Calculated properties

Within rev-vdW-DF2//r2SCAN+rVV10, the reaction O-H* + Ru(chd)(CO)3 → O-Ru(CO)3(chd·H)* (Ru(chd)(CO)3 = tricarbonyl(1,3-cyclohexadiene)ruthenium) at a full inhibitor layer of (dimethylamino)trimethylsilane (bound by SiMe3(NMe2) + H* → SiC3H9* + C2H7N; 2.8 per nm²), less one molecule per cell, on amorphous SiO2 with 4.1 OH per nm² (1.45 nm² cell) (remark: not checked against measurements; one patch of a glass that a learned potential made; the slab has a lower form) is found to have a transition-state energy (relative to the separated reactants) of 1.42 eV, an activation barrier (from the adsorbed state) of 2.00 eV, a shift of the transition-state energy by the inhibitor (inhibited less uninhibited surface, each at its best site) of 1.47 eV and a reaction energy (from the separated reactants to the adsorbed products) of 0.22 eV.